Computed values

elemental ruthenium in Fm-3m, in uniaxial strain normal to (100), lateral lattice held | r²SCAN (remark: run without spin, though a magnetic state lies lower at the highest stress; past the first instability in r2SCAN) | length of the most stretched Ru–Ru bond at 27% tensile strain 3.059 Å | length of the most stretched Ru–Ru bond at 30% tensile strain 3.104 Å | length of the most stretched Ru–Ru bond at 33% tensile strain 3.149 Å